Calculated properties

Compound  Space group  System  Theory  Remark  Result
a layer of atomic H on the Al-terminated γ-TiAl(110) surface  -  indices of the four-atom cell, 10.2 H atoms/nm²  BEEF-vdW on rescaled rev-vdW-DF2 geometries  the same calculation in rev-vdW-DF2 missed its lab check on pure metals  ΔE_ads per H atom referenced to ½ H2(g), exothermic negative -0.26 eV
amorphous In2O3  -  O atom (of a hydroxyl; neighbours In at 2.35 Å (which has 7 O), In at 2.43 Å (5 O), In at 2.46 Å (5 O); H at 0.969 Å; 0.97 Å from the defect) at interstitial H (charge -1; as a hydroxyl; nearest metals In at 2.6 Å, In at 2.7 Å, In at 2.8 Å, In at 2.8 Å and In at 2.9 Å)  r2SCAN ΔSCF  a learned potential made the glass; metals trap two of the electrons, and in HSE06 such forms are almost never as stable as charge +1; includes a lasting rearrangement of the glass; without the cell's charged background, about 0.2 eV higher per unit of positive charge  EB(O 1s) − ⟨EB(O 1s, defect-free film)⟩ 1.04 eV
single Mo-for-Ni substitution 1.4 Å under the terminating Al plane of NiAl(100)  -  -  rev-vdW-DF2  this method missed its lab check on pure metals  solute segregation energy (zero at the corresponding site 4.3 Å deep, negative where this site is more stable) -0.74 eV
low quartz (silicon(IV) oxide)  -  P-Zr pair (P_Si–Zr_Si), charge 0, spin 1/2, about C1 symmetry, nucleus: O with 1 Si at 1.63 Å, 1 P at 1.73 Å and 1 Zr at 2.76 Å, 1.73 Å from the atom with the most spin  DD-PBE0 on HSE06 geometries  this charge is never the stable one  ¹⁷O isotropic hyperfine coupling constant -159 MHz; ¹⁷O anisotropic hfi parameter (A∥ − a)/2 -28.0 MHz; ¹⁷O nuclear quadrupole coupling e²Qq/h -5.94 MHz; site spin magnetisation (Voronoi-cell integration) 0.173 electrons
In-Zn-O in the amorphous phase (In:Zn at. ratio 1:5)  -  O atom (neighbours Zn at 1.97 Å (which has 4 O), Zn at 2.05 Å (4 O), Zn at 2.07 Å (4 O), In at 2.18 Å (3 O); 2.74 Å from the defect) at an O vacancy with one H 2.7 Å away (charge 0; as H on metal; the missing O was bonded to 1 In and 2 Zn; the metals nearest to the vacant site are In at 1.7 Å, Zn at 2.2 Å, Zn at 2.5 Å, Zn at 2.6 Å and Zn at 3.1 Å)  r2SCAN  not checked against measurements; a learned potential made the glass; this form is never the stable one in HSE06  ¹⁷O isotropic hfcc -28.3 MHz; principal ¹⁷O hyperfine coupling constant of smallest magnitude -14.7 MHz; intermediate-magnitude ¹⁷O A-tensor principal component -14.9 MHz; ¹⁷O hyperfine tensor eigenvalue of greatest magnitude -55.4 MHz
corundum (aluminum(III) oxide)  -  F-F pair (F_O–F_O), charge -1, spin 1/2, about C1 symmetry, nucleus: Al with 5 O at 1.89 to 2.07 Å, 2.61 Å from the atom with the most spin  HSE06  this charge is never the stable one; the isotropic part lacks core polarization  a_iso(²⁷Al) 594 MHz; ²⁷Al dipolar hyperfine coupling b (A∥ = a_iso + 2b) 19.4 MHz
the reaction MoF5(g) + 27/4 SiH2I2(g) → MoSi2(s) + 1/4 SiF4(g) + 4 SiFI3(g) + 1/2 SiHI3(g) + 13/2 H2(g)  -  -  r2SCAN+rVV10//rev-vdW-DF2  this method missed its lab check, putting depositions too far uphill  ΔE_elec of reaction -7.24 eV; reaction free energy at 200 °C with each gas at 1 bar -8.50 eV; reaction free energy at 300 °C with each gas at 1 bar -8.73 eV; reaction free energy at 400 °C with each gas at 1 bar -8.97 eV
zircon-type hafnium(IV) silicate  -  Co substituting for Hf, charge 0, spin 5/2, about Cs symmetry, nucleus: O with 1 Si at 1.63 Å, 1 Co at 2.08 Å and 1 Hf at 2.25 Å, 2.08 Å from the atom with the most spin, mean of 2 alike  DD-PBE0 on HSE06 geometries  -  ¹⁷O isotropic hyperfine coupling constant -16.7 MHz; ¹⁷O anisotropic hfi parameter (A∥ − a)/2 -2.56 MHz; ¹⁷O nuclear quadrupole coupling e²Qq/h -4.00 MHz; site spin magnetisation (Voronoi-cell integration) 0.100 electrons
fluorinated (-111) facet of m-HfO2 carrying 18.3 F per square nanometre  -  reaction HfCl* + F* + HCl(g) → HfCl2* + HF(g) at a top Hf atom (originally bonded to 6 F; already out on the surface, 6.3 Å from its lattice site), rebuilt surface structure, A_cell = 1.31 nm²  r2SCAN+rVV10  not checked against measurements; the surface has many rebuilt forms, and lower ones may exist; the surface is metastable, as it has a lower form  reaction energy for uptake of the ligand 0.25 eV
Al diffusion along the (11-23)[1-100] symmetric tilt grain boundary in hcp Ru  -  -  PBEsol  the same calculation in r2SCAN missed its lab check  diffusion barrier of the Al_RuV_Ru pair along [1-100] 1.36 eV; diffusion barrier of the Al_RuV_Ru pair along [11-2-2] 1.51 eV; migration activation energy Em of interstitial(cy) Al parallel to [1-100] 0.54 eV; migration activation energy Em of interstitial(cy) Al parallel to [11-2-2] 1.14 eV
Ca and Si co-doped wurtzite AlN (16.7% and 16.7% of cation sites, respectively)  -  (0001) film under +1% biaxial strain, one quasirandom Al32Ca8Si8N48 supercell, lowest of the unconstrained polarization-reversal paths found, 48 f.u. reversed  HSE06 on r2SCAN+rVV10 geometries  -  theoretical band gap (at the transition state) 3.7 eV
AlN(0001), with three F for every four top Al atoms  -  surface Al atom (bonded to H and 3 N; 1.9 Å below the adsorbate-free surface's top heavy atom) beside intact adsorbed SiH4, coverage 1.00 per nm²  r2SCAN ΔSCF on r2SCAN+rVV10 geometries  its lab check passed, but had no case like this; the slab has an unscreened polarization field; the slab's own field lowers the top's lines by roughly 0.55 eV against the substrate's; its calibration, in a metal, may not carry over; a bond of the surface opens  Al 2p3/2 binding energy (referenced to the vacuum level of the adsorbate-free surface, calibrated to one measured line) 80.31 eV
In-Zn-O in the amorphous phase (In:Zn at. ratio 1:3)  -  metal with a share of the trapped electrons at an O vacancy holding one H (charge -1; with two electrons trapped on metals)  HSE06 on r2SCAN geometries  such values missed their lab check, which had only other elements; a learned potential made the glass; most sites may ionize in a larger cell; some sites aren't minima in HSE06; some sites include a lasting rearrangement of the glass; most sites are probably less stable than at charge +1  unsigned ¹¹⁵In QCC (C_Q), avg. of 21 In sites 262 MHz; minimum magnitude of the ¹¹⁵In quadrupolar coupling constant C_Q over 21 In sites 83 MHz; largest ¹¹⁵In NMR quadrupolar coupling magnitude C_Q among 21 sites where the atom in question is indium 455 MHz; 1σ spread in the magnitude of C_Q(¹¹⁵In) across 21 In sites 86 MHz; mean absolute ¹¹⁵In NQCC (C_Q) for the 3 sites with 3 O in the first coordination shell 423 MHz; mean absolute ¹¹⁵In NQCC (C_Q) for the 11 sites with 4 O in the first coordination shell 232 MHz
additional N atom in a-TiN  -  mean over sampled cells, zero-point vibrations neglected  RPBE on rescaled r2SCAN geometries  not checked against measurements; exchange with the host's own atoms wasn't searched, and may be easier; for H in metallic glasses such barriers are mostly above the measured ones; a learned potential made the glass  permeation activation energy EP per atom with respect to N2 gas 1.64 eV
zinc-blende gallium monophosphide  -  K in an interstitial position  HSE06  this charge state isn't settled  nearest-neighbour distance dNN of K (neighbour: P), charge -1 2.65 Å
GaN with Si3N4 films on its polar faces  -  N atom (bonded to 4 Si at 1.78 to 1.96 Å; 2.1 Å from the defect's centre; 4.1 Å into the amorphous Si3N4 from the interface at the N face (000-1) of GaN) at an N vacancy (charge +3; 4.0 Å into the amorphous Si3N4 from the interface at the N face (000-1) of GaN) in a stack  PBEsol ΔSCF on HSE06 geometries  atoms' shifts narrowly missed their lab check; one small model of the interface  defect-induced shift in the N 1s binding energy of the same atom 2.54 eV; contribution of initial-state effects to the nitrogen 1s XPS shift compared with the same atom without the defect 2.88 eV; contribution of final-state screening to the nitrogen 1s XPS shift compared with the same atom without the defect -0.34 eV
transition state in the aqueous cleavage of the Al-N bond of Al(OH)2(H2O)-NHAl(OH)2(H2O) (a cluster model of AlN) by water (helped by NH3)  -  3 further explicit waters, etchant at 1 mol/L, hydrolysis; at this point: Al-N breaks  ωB97M-V/SMD//B3LYP-D4  -  Wiberg bond order between the central Al and the leaving N 0.13; IAO atomic charge at the Al centre 1.49 e; net atomic charge of the leaving N from IAO population analysis -1.07 e
iridium monosilicide (IrSi)  Pnma  Mg substituting for Si  PBEsol on r2SCAN geometries  not checked against measurements  dissolution energy of Mg with elemental bulk Mg and Si as reference states 1.68 eV
amorphous In-Ga-Zn-O (In:Ga:Zn = 1:3:2)  -  O atom (neighbours Ga at 1.83 Å (which has 4 O), Ga at 1.88 Å (3 O), Zn at 2.00 Å (4 O); 3.03 Å from the defect) at an O vacancy holding one H (charge 0; as H on metal; the missing O was bonded to 1 In and 2 Ga; nearest metals Ga at 1.7 Å, In at 2.2 Å, Ga at 2.8 Å, Ga at 2.8 Å and Ga at 3.3 Å)  r2SCAN  a learned potential made the glass; this form is never the stable one in HSE06  local s spin magnetization inside the PAW sphere 0.008 electrons; p component of the local spin magnetization in the PAW sphere 0.057 electrons
In-Zn-O in the amorphous phase (In:Zn at. ratio 2:1)  -  In atom (neighbours O at 2.08, 2.15, 2.19, 2.25 and 2.61 Å; H at 1.82 Å; nearest metal In at 3.04 Å; 1.82 Å from the defect) at interstitial H (charge -1; as H on metal; nearest metals In at 1.8 Å, In at 1.9 Å, Zn at 2.6 Å, In at 3.2 Å and Zn at 3.5 Å)  r2SCAN ΔSCF  not checked against measurements; a learned potential made the glass; usually not the lowest form at this charge; without the cell's charged background, about 0.2 eV higher per unit of positive charge  EB(In 3d) − ⟨EB(In 3d, defect-free film)⟩ 0.06 eV
boron monoarsenide (BAs)  F-43m  (111) cleavage, interlayer spacing 2.07 Å at the cut, B termination on one face and As on the other  r2SCAN  on a k-mesh that may miss the band edges  theoretical Eg with the two halves rigidly pulled apart by 1.05 Å 0.64 eV; theoretical Eg with the two halves rigidly pulled apart by 1.4 Å 0.00 eV; theoretical Eg with the two halves rigidly pulled apart by 1.9 Å 0.00 eV; theoretical Eg with the two halves rigidly pulled apart by 2.6 Å 0.00 eV; theoretical Eg with the two halves rigidly pulled apart by 3.6 Å 0.00 eV
GaSb cluster model GaCl2(H2O)-SbH2 in the intermediate state of its Ga–Sb bond-breaking reaction with OH⁻ in water  -  3 further explicit waters, etchant at 1 mol/L, hydrolysis; at this point: with the bond broken and no new group other than water on the metal  ωB97M-V/SMD//B3LYP-D4  -  IAO atomic charge at the Ga centre 1.07 e; net atomic charge of the leaving Sb from IAO population analysis -0.51 e
hydroxylated rutile SnO2(110) (4.7 terminal OH nm⁻², 4.7 bridging OH nm⁻²)  -  reaction O-In(acac)2* + H2O → O-In(OH)(acac)* + Hacac (co-reactant's ligand exchange; following O-H* + In(acac)3 → O-In(acac)2* + Hacac; the grafted In is bonded to one O and one OH of the surface), 1.29 nm² surface cell  rev-vdW-DF2//r2SCAN+rVV10  r2SCAN+rVV10 missed its lab check on barriers; a higher saddle may lie on the way; other bonds change too; sensitive to the slab's thickness  reverse barrier from the adsorbed products 0.54 eV; overall energy barrier including desorption (largest rise from any state to a later one) 1.15 eV
the first intermediate in the aqueous cleavage of the Ti-O bond of TiF3-OSi(OH)3 (a cluster model of a silicate of Ti) by HF with H3O⁺  -  3 further explicit waters, etchant at 1 mol/L, its parts already together, a path on which the metal first binds the new group; at this point: with the bond whole and a new group other than water on the metal  B3LYP-D4/C-PCM  -  distance between the central Ti and the leaving O 1.821 Å